First-principles data

| formula | symmetry | functional | remark | E$_f$ [eV per atom] |
|---|---|---|---|---|
| CoHfIr$_2$Si$_4$ | Pm | DFT (PBE) | doubtful: it includes the strain energy of another functional's geometry | -0.53 |
| Ho$_2$Ni$_9$YZn$_6$ | P6/mmm | DFT (PBE) | - | -0.41 |
| As$_2$Ga$_3$P | Cm | SevenNet-0 (machine-learned potential) | - | -0.37 |
| N$_2$PbZn$_2$ | P$\bar{3}$m1 | PET-OMAD-S (machine-learned potential) | - | 0.26 |